Computed values

1. Co1 Fe3 (space group Imma, No. 74): r2SCAN meta-GGA elastic constant C$_{11}$ 283 GPa, elastic constant C$_{12}$ 155 GPa, elastic constant C$_{13}$ 145 GPa, elastic constant C$_{22}$ 336 GPa, elastic constant C$_{23}$ 90.3 GPa, elastic constant C$_{33}$ 355 GPa
2. Co2 Ni1 Pt1 (space group P4/mmm, No. 123): r2SCAN meta-GGA elastic constant C$_{11}$ 290 GPa, elastic constant C$_{12}$ 231 GPa, elastic constant C$_{13}$ 159 GPa, elastic constant C$_{33}$ 342 GPa, elastic constant C$_{44}$ 135 GPa, elastic constant C$_{66}$ 178 GPa
3. Ni5 O8 (space group C2/m, No. 12): r2SCAN+U elastic constant C$_{46}$ 1.5 GPa
4. Ca1 La2 Zn2 (space group P4/mbm, No. 127): r2SCAN meta-GGA elastic constant C$_{11}$ 58.8 GPa, elastic constant C$_{12}$ 32.2 GPa, elastic constant C$_{13}$ 28.3 GPa, elastic constant C$_{33}$ 45.7 GPa, elastic constant C$_{44}$ 18.5 GPa, elastic constant C$_{66}$ 17.1 GPa
5. B1 Li1 Si2 (space group P4$_2$/nmc, No. 137): r2SCAN meta-GGA elastic constant C$_{11}$ 255 GPa, elastic constant C$_{12}$ 29.0 GPa, elastic constant C$_{13}$ 45.2 GPa, elastic constant C$_{33}$ 229 GPa, elastic constant C$_{44}$ 95.2 GPa, elastic constant C$_{66}$ 71.5 GPa
6. Al3 Fe8 Nb1 (space group P3m1, No. 156): r2SCAN meta-GGA elastic constant C$_{11}$ 256 GPa, elastic constant C$_{12}$ 78.5 GPa, elastic constant C$_{13}$ 71.6 GPa, elastic constant C$_{33}$ 278 GPa, elastic constant C$_{44}$ 58.4 GPa, elastic constant C$_{14}$ -1.5 GPa
7. Cu1 In3 Sc2 (space group Pmm2, No. 25): r2SCAN meta-GGA elastic constant C$_{11}$ 114 GPa, elastic constant C$_{12}$ 46.1 GPa, elastic constant C$_{13}$ 43.0 GPa, elastic constant C$_{22}$ 140 GPa, elastic constant C$_{23}$ 67.4 GPa, elastic constant C$_{33}$ 141 GPa
8. Ba1 Dy1 Fe4 O7 (space group P2$_1$, No. 4): r2SCAN+U elastic constant C$_{11}$ 151 GPa, elastic constant C$_{12}$ 107 GPa, elastic constant C$_{13}$ 79.4 GPa, elastic constant C$_{22}$ 185 GPa, elastic constant C$_{23}$ 103 GPa, elastic constant C$_{33}$ 166 GPa
9. Sr$_2$MnReO$_6$ double perovskite: r2SCAN+U elastic constant C$_{46}$ 3.8 GPa
10. Ba1 Ir8 P4 (space group I4/m, No. 87): r2SCAN meta-GGA elastic constant C$_{11}$ 341 GPa, elastic constant C$_{12}$ 176 GPa, elastic constant C$_{13}$ 174 GPa, elastic constant C$_{33}$ 288 GPa, elastic constant C$_{44}$ 110 GPa, elastic constant C$_{66}$ 85.8 GPa
11. RuP2O7 (space group P-1): r2SCAN meta-GGA elastic constant C$_{45}$ -31.3 GPa, elastic constant C$_{46}$ -8.1 GPa, elastic constant C$_{56}$ 9.8 GPa
12. Cd2 Mg1 S1 Se2 (space group Cmc2$_1$, No. 36): r2SCAN+rVV10 elastic constant C$_{11}$ 78.4 GPa, elastic constant C$_{12}$ 48.0 GPa, elastic constant C$_{13}$ 41.0 GPa, elastic constant C$_{22}$ 77.0 GPa, elastic constant C$_{23}$ 40.7 GPa, elastic constant C$_{33}$ 86.1 GPa
13. Cu3 La7 O16 Sr1 Zn1 (space group P1, No. 1): r2SCAN meta-GGA elastic constant C$_{44}$ 64.3 GPa, elastic constant C$_{55}$ 89.2 GPa, elastic constant C$_{66}$ 74.4 GPa, elastic constant C$_{14}$ -2.0 GPa, elastic constant C$_{15}$ -0.2 GPa, elastic constant C$_{16}$ -1.2 GPa
14. η-Ti$_3$N$_2$: r2SCAN meta-GGA elastic constant C$_{11}$ 439 GPa, elastic constant C$_{12}$ 95.6 GPa, elastic constant C$_{13}$ 116 GPa, elastic constant C$_{33}$ 443 GPa, elastic constant C$_{44}$ 105 GPa, elastic constant C$_{14}$ -34.8 GPa
15. Sr2Bi2O5 (space group P21/m): r2SCAN meta-GGA elastic constant C$_{11}$ 63.5 GPa, elastic constant C$_{12}$ 30.7 GPa, elastic constant C$_{13}$ 23.7 GPa, elastic constant C$_{22}$ 141 GPa, elastic constant C$_{23}$ 35.2 GPa, elastic constant C$_{33}$ 95.5 GPa
16. Au1 Ba2 P3 (space group P2$_1$/c, No. 14): r2SCAN+rVV10 elastic constant C$_{11}$ 84.9 GPa, elastic constant C$_{12}$ 38.8 GPa, elastic constant C$_{13}$ 32.5 GPa, elastic constant C$_{22}$ 136 GPa, elastic constant C$_{23}$ 38.4 GPa, elastic constant C$_{33}$ 85.0 GPa
17. Sr2DyCu2GaO7 (space group Ima2): r2SCAN meta-GGA elastic constant C$_{44}$ 71.2 GPa, elastic constant C$_{55}$ 50.8 GPa, elastic constant C$_{66}$ 54.0 GPa
18. Ag1 Ca2 Sn1 (space group Fm$\bar{3}$m, No. 225): r2SCAN meta-GGA (remark: elastically unstable) elastic constant C$_{11}$ 38.4 GPa, elastic constant C$_{12}$ 46.7 GPa, elastic constant C$_{44}$ 35.4 GPa
19. Ir3 Rh7 (space group C2/m, No. 12): r2SCAN meta-GGA elastic constant C$_{44}$ 221 GPa, elastic constant C$_{55}$ 152 GPa, elastic constant C$_{66}$ 220 GPa, elastic constant C$_{15}$ 27.1 GPa, elastic constant C$_{25}$ 1.2 GPa, elastic constant C$_{35}$ -29.6 GPa
20. S8 Ta1 Zr3 (space group R$\bar{3}$m, No. 166): r2SCAN+rVV10 elastic constant C$_{11}$ 147 GPa, elastic constant C$_{12}$ 32.1 GPa, elastic constant C$_{13}$ 11.5 GPa, elastic constant C$_{33}$ 38.3 GPa, elastic constant C$_{44}$ 6.1 GPa, elastic constant C$_{14}$ 1.1 GPa
21. Al1 Ga1 Mg2 (space group C2/m, No. 12): r2SCAN meta-GGA elastic constant C$_{44}$ 32.1 GPa, elastic constant C$_{55}$ 28.9 GPa, elastic constant C$_{66}$ 33.2 GPa, elastic constant C$_{15}$ 6.4 GPa, elastic constant C$_{25}$ 3.3 GPa, elastic constant C$_{35}$ 1.9 GPa
22. In1 La2 Ru2 (space group C2/c, No. 15): r2SCAN meta-GGA elastic constant C$_{11}$ 123 GPa, elastic constant C$_{12}$ 38.8 GPa, elastic constant C$_{13}$ 77.8 GPa, elastic constant C$_{22}$ 80.6 GPa, elastic constant C$_{23}$ 65.8 GPa, elastic constant C$_{33}$ 157 GPa
23. C1 Hf1 Ti2 (space group Cmmm, No. 65): r2SCAN meta-GGA elastic constant C$_{44}$ 41.7 GPa, elastic constant C$_{55}$ 68.6 GPa, elastic constant C$_{66}$ 85.7 GPa
24. Cs2 Cu2 Sb2 Se5 (space group P$\bar{1}$, No. 2): r2SCAN+rVV10 elastic constant C$_{24}$ 1.4 GPa, elastic constant C$_{25}$ -0.3 GPa, elastic constant C$_{26}$ -0.3 GPa, elastic constant C$_{34}$ -2.2 GPa, elastic constant C$_{35}$ -6.1 GPa, elastic constant C$_{36}$ -0.1 GPa